{"formula": "La2NTeF", "sg": "#119", "xc": "r2SCAN meta-GGA", "electron density of states mass [m_e]": 1.3, "effective density of conduction states at 300 K [per cm³]": 3.5e+19, "distance to the next conduction band [eV]": 0.17, "hole mass [m_e]": 1.4, "hole density of states mass [m_e]": 4.4, "effective density of valence states at 300 K [per cm³]": 2.3e+20}
{"formula": "CaZn13", "sg": "Fm-3c", "xc": "r2SCAN meta-GGA", "plasma frequency [eV]": 3.63, "rms Fermi velocity [×10⁵ m/s]": 7.02, "resistivity times mean free path [×10⁻¹⁶ Ω m²]": 28.9}
{"formula": "AgIr2La4", "sg": "#166", "xc": "r²SCAN+rVV10", "electrons per atom (filled shells, Ag 4d)": 9.8, "band centre from the Fermi level (filled shells, Ag 4d) [eV]": -5.26}
{"formula": "Sc2VO5", "sg": "Pna21", "xc": "r²SCAN+U", "gap slope with pressure [meV/GPa]": -11.4, "calculated gap slope with log volume [eV]": 2.05, "calculated least direct gap slope with log volume [eV]": 0.88, "log moment slope with log volume": 0.38, "hydrostatic bulk modulus [GPa]": 181}
{"formula": "TiBaLiF6", "sg": "#15", "xc": "r²SCAN+U", "site moments (Ti) [μB]": 0.72}
{"formula": "ScHfB4", "sg": "P6/mmm", "xc": "r2SCAN meta-GGA", "electrons per atom (filled shells, Sc 3d)": 1.9, "band centre from the Fermi level (filled shells, Sc 3d) [eV]": -2.49, "electrons per atom (filled shells, Hf 5d)": 2.9, "band centre from the Fermi level (filled shells, Hf 5d) [eV]": -3.63, "electrons per atom (filled shells, B 2p)": 2.5, "band centre from the Fermi level (filled shells, B 2p) [eV]": -4.10}
{"formula": "TaTiNiO6", "sg": "#102", "xc": "r²SCAN+U", "magnetic moment [μB/atom]": 0.00}
{"formula": "PdLaCaSi3", "sg": "#69", "xc": "r2SCAN meta-GGA", "interband ε2 (0.5 eV)": 24, "interband ε2 (0.75 eV)": 22, "interband ε2 (1 eV)": 24, "interband ε2 (1.25 eV)": 20, "interband ε2 (1.5 eV)": 16, "interband ε2 (2 eV)": 19}
{"formula": "CrBeTlTe3", "sg": "#11", "xc": "r²SCAN+rVV10", "sizes of spin moments (with spin-orbit coupling, Cr) [μB]": 3.19}
{"formula": "Al2Zr3", "sg": "#136", "xc": "r2SCAN meta-GGA", "electrons per atom (filled shells, Zr 4d)": 3.1, "band centre from the Fermi level (filled shells, Zr 4d) [eV]": -1.26, "electrons per atom (filled shells, Al 3p)": 2.3, "band centre from the Fermi level (filled shells, Al 3p) [eV]": -2.11}
{"formula": "ZnV4C3", "sg": "#194", "xc": "r2SCAN meta-GGA", "nearest neighbours (V–C) [Å]": 1.97, "nearest neighbours (V–Zn) [Å]": 2.73}
{"formula": "ZnRhCa4", "sg": "#15", "xc": "r2SCAN meta-GGA", "elastic constant (C46) [GPa]": 0.5}